Calculated properties

Crystal & Space group & System & Theory & Remark & Result \\
\hline
paraelectric hexagonal YGaO₃ & - & - & PBEsol & without LO-TO splitting & highest phonon wavenumber at q = 0 (without LO–TO splitting) 708 cm-1 \\
Sn₃Se₂Te & P3̄m1, #164 & +0.75% biaxial strain in the (0001) plane & SevenNet-0 (machine-learned potential) & - & ΔE vs. the undeformed cell 0.420 meV/atom; average in-plane stress (tensile positive) 0.297 GPa \\